Simulation summary

Calculations on EtSH adsorbed on α-cristobalite SiO2(101) with 4.9 Cl per nm² (intact molecule, surface coverage 0.61 nm^-2) with r2SCAN+rVV10 yield a shortest nonbonded distance from adsorbate S to surface Cl of 3.64 Å.